DFT results

[DFT-r2SCAN] trigonal lanthanum bismuth selenide (La3Bi2Se) [#164], (10-10) facet, 15.7 Å film: work function = 2.98 eV
[DFT-HSE06] monoclinic intermetallic In6Ga2Bi(110) slab [#12], 8.5 Å film: work function = 3.73 eV
[r2SCAN+D4] LaAg2Zn [R-3m], (11-20) surface, 11.4 Å film: work function = 3.59 eV
[SOGGA] tetragonal intermetallic Ti2Ni2AlBi(110) slab [#122], 10.3 Å film: work function = 4.02 eV
[rVV10] tetragonal intermetallic BaZn2InSn(100) slab [#129], 9.3 Å film: work function = 3.71 eV
[DFT-PBEsol] VSn [I4/mmm], (001) surface, 7.4 Å film: work function = 4.43 eV
[DFT-r2SCAN] monoclinic intermetallic Sc2AgGa2(010) slab [#12], 8.5 Å film: work function = 3.99 eV
[EV93] cubic intermetallic OsAl(110) slab [#221], 10.6 Å film: work function = 4.42 eV
[DFT-PBEsol] L12 Rh3Ta(111) slab [#221], 13.3 Å film: work function = 5.07 eV
[DFT (LDA)] trigonal indium aluminum nitride (In2AlN3) [#164], (10-10) facet, 8.2 Å film: work function = 5.31 eV
[BEEF-vdW] tetragonal intermetallic Ti4FeRh(101) slab [#123], 11.4 Å film: work function = 3.48 eV
[DFT-r2SCAN] orthorhombic intermetallic Ba3Sr2Ca(100) slab [#65], 9.9 Å film: work function = 2.42 eV
[HISS] Co2PtNi2, (001) film, about 8 Å thick ({110} on the underlying tetragonal axes), with Fe for the outermost Co: work function = 3.48 eV
[DFT-PBEsol] trigonal AsCNbTi(11-20) slab [#164], 4.9 Å film: work function = 4.13 eV
[mBEEF] hexagonal AsSbY2(11-20) slab [#194], 10.4 Å film: work function = 4.00 eV
[DFT-PBEsol] La5SnTe4 [I4/m], (110) surface, 14.4 Å film: work function = 2.80 eV
[HSEsol] tetragonal intermetallic ZrTiPd2(110) slab [#123], 6.5 Å film: work function = 3.90 eV
[DFT-HSE06] rhombohedral intermetallic Ru5Co(10-10) slab [#155], 6.6 Å film (remark: doubtful): work function = 4.36 eV
[SCAN] LiTaO3 [Cmcm], (010) surface, 15.1 Å film: work function = 5.55 eV
[DFT-r2SCAN] scandium indium sulfide (ScInS3), Zr_Sc in a sheet, 1 in 4 (remark: doubtful): work function = 4.68 eV
[BEEF-vdW] D019 TiCo3 [P63/mmc], (0001) surface, 8.2 Å film (remark: doubtful): work function = 4.96 eV
[DFT-PBEsol] Pd3Te2, (010) film, about 11 Å thick, with S for the outermost Te: work function = 4.97 eV
[DFT-HSE06] RhZn [Pm-3m], (110) surface, 18.9 Å film: work function = 4.78 eV
[DFT-PBEsol] Sc2CuGa2 [P4/mbm], (100) surface, 12.9 Å film: work function = 3.41 eV